LDA predicts that TeSeO6 (No. 191) (remark: doubtful) has a density of states within about 0.4 eV of the Fermi level of 0.254 states/eV per atom.

r²SCAN predicts that NbHf6C4N3 (No. 160) has a density of states within about 0.4 eV of the Fermi level of 0.201 states/eV per atom.

r2SCAN+rVV10 predicts that Sn2Si6C7Ge (No. 156) (+2.4% biaxial strain in the (0001) plane, other dimensions held) has a density of states within about 0.4 eV of the Fermi level of 0.085 states/eV per atom.

revPBE gives NiCoSi4 (No. 12) (-1.5% uniaxial strain along [001]) a density of states within about 0.4 eV of the Fermi level of 0.197 states/eV per atom.

vdW-DF-C09 gives ordered W0.6Mo0.4Si2 (No. 12) (+1% uniaxial strain along [001]) a density of states within about 0.4 eV of the Fermi level of 0.120 states/eV per atom.

LDA predicts that RuTaS4 (No. 14) (at 5 GPa) has a density of states within about 0.4 eV of the Fermi level of 0.492 states/eV per atom.

optB88-vdW gives ordered Hf1.5Zr0.5NbN3 (No. 156) a density of states within about 0.4 eV of the Fermi level of 0.375 states/eV per atom.

GGA-PBE predicts that delta3-molybdenum mononitride (+2% biaxial strain in the (0001) plane) has a density of states within about 0.4 eV of the Fermi level of 0.386 states/eV per atom.

WC gives Ni2FeTe4 (No. 227) a density of states within about 0.4 eV of the Fermi level of 0.604 states/eV per atom.

GGA-PBEsol gives PdNiOSe (No. 8) a density of states within about 0.4 eV of the Fermi level of 0.602 states/eV per atom.

RPBE gives V2WMoS8 (P-6m2) (+1.5% biaxial strain in the (0001) plane) a density of states within about 0.4 eV of the Fermi level of 0.256 states/eV per atom, a spin polarisation near the Fermi level of -26.29 % and a largest spin moment on one atom of 0.752 μB.

GGA-PBE predicts that Sn3In5Au3Sb (No. 38) (-0.75% biaxial strain in the (001) plane) has a density of states within about 0.4 eV of the Fermi level of 0.418 states/eV per atom.

GGA-PBE predicts that Nb5TiC3N3 (No. 8) (-0.8% biaxial strain in the (010) plane) has a density of states within about 0.4 eV of the Fermi level of 0.390 states/eV per atom, an energy relative to the unstrained cell of 2.608 meV/atom and a mean in-plane stress, positive in tension of -4.761 GPa.

GGA-PBE predicts that AlCu2Ag (No. 44) (-0.8% uniaxial strain along [001]) has a density of states within about 0.4 eV of the Fermi level of 0.285 states/eV per atom.

r²SCAN gives Al6NiCo2Ru3 (No. 65) (on the lattice of Ru3NiPt2Al6) a density of states within about 0.4 eV of the Fermi level of 0.563 states/eV per atom.

PW91 predicts that AgInO (No. 111) has a density of states within about 0.4 eV of the Fermi level of 0.208 states/eV per atom.